crystal; symmetry; theory; result; expt.
Cs2GeSe4; #12; DFT-r2SCAN; electronic contribution to the dielectric constant 4.26; -
Ta2O5; #141; DFT-r2SCAN; "electronic contribution to the dielectric constant 4.87; lowest optical phonon frequency at Γ -16 cm⁻¹; frequency of the highest optical mode at the Γ point (LO–TO splitting included) 1000 cm⁻¹"; Ta2O5 (phase not stated): electronic permittivity = 4.84 (refractive index squared)
BiCd2O2(AsO4); #36; DFT-r2SCAN; "electronic contribution to the dielectric constant 4.15; lowest optical phonon frequency at Γ 42 cm⁻¹; frequency of the highest optical mode at the Γ point (LO–TO splitting included) 830 cm⁻¹; average frequency of the IR-active modes 117 cm⁻¹"; -
KNaTa2O6; #160; DFT-r2SCAN; "electronic contribution to the dielectric constant 4.73; lowest optical phonon frequency -15 cm⁻¹; frequency of the highest optical mode at the Γ point (LO–TO splitting included) 957 cm⁻¹"; -
ScIn2P3S12; I-4; DFT-r2SCAN; electronic contribution to the dielectric constant 5.39; -
Rb2Te3; #62; DFT-r2SCAN; "electronic contribution to the dielectric constant 6.97; lowest optical phonon frequency at Γ 26 cm⁻¹; frequency of the highest optical mode at the Γ point (LO–TO splitting included) 161 cm⁻¹"; -
IrAsSe; P213; DFT-r2SCAN; electronic contribution to the dielectric constant 15.11; -
TaCN3; #167; DFT-HSE06; "electronic contribution to the dielectric constant 9.55; lowest optical phonon frequency at Γ -171 cm⁻¹; frequency of the highest optical mode at the Γ point (LO–TO splitting included) 1408 cm⁻¹"; -
Zn2TeS; #122; DFT-r2SCAN; "electronic contribution to the dielectric constant 6.78; lowest optical phonon frequency at Γ 70 cm⁻¹; frequency of the highest optical mode at the Γ point (LO–TO splitting included) 317 cm⁻¹"; -
NaLiSO4; #62; DFT-r2SCAN; "electronic contribution to the dielectric constant 2.22; lowest optical phonon frequency -86 cm⁻¹; frequency of the highest optical mode at the Γ point (LO–TO splitting included) 1232 cm⁻¹"; -
LiCa2SiN3; #12; DFT-r2SCAN; "electronic contribution to the dielectric constant 4.77; lowest optical phonon frequency at Γ -44 cm⁻¹; frequency of the highest optical mode at the Γ point (LO–TO splitting included) 978 cm⁻¹"; -
CsScSe2; #166; DFT-r2SCAN; electronic contribution to the dielectric constant 5.95; -
Li3Sn3AsP2; #157; DFT-r2SCAN; "electronic contribution to the dielectric constant 10.56; lowest optical phonon frequency 57 cm⁻¹; frequency of the highest optical mode at the Γ point (LO–TO splitting included) 329 cm⁻¹; in-phase vibration frequency of Li and its periodic replicas 206 cm⁻¹"; -
KNaPdTe2; #36; DFT-r2SCAN; "electronic contribution to the dielectric constant 7.64; lowest optical phonon frequency at Γ 30 cm⁻¹; frequency of the highest optical mode at the Γ point (LO–TO splitting included) 203 cm⁻¹"; -
Li2CuAlAs2; Ibam; DFT-r2SCAN; electronic contribution to the dielectric constant 9.88; -
β-Pb3(PO4)2; -; DFT-r2SCAN; electronic contribution to the dielectric constant 4.34; -